monoclinic HfO2 (space group P21/c), N on O's site next to a vacancy of O, on the O site with 3 Hf neighbours at a mean 2.08 Å and the O site with 3 Hf neighbours at a mean 2.08 Å, net spin 1 μB at charge +2 and 0 μB at charge +1, in a metastable form at charge +1 by DFT (r2SCAN) (remark: one charge is never the lowest (negative U); such values missed their lab check) -> emission linewidth at 0 K for electron capture by the +2 charge state 0.51 eV
3C-SiC (space group F-43m), O on C's site, net spin 0 μB at charge +2 and 1 μB at charge +1 by DFT (r2SCAN) (remark: such values missed their lab check) -> free-to-bound emission linewidth at 0 K (hole capture in charge state +1) 0.26 eV
C (space group Fd-3m), Be on C's site next to a vacancy of C, net spin 1 μB at charge -1 and 2 μB at charge -2 by HISS (remark: such values missed their lab check) -> emission linewidth at 0 K for electron capture by the -1 charge state 0.34 eV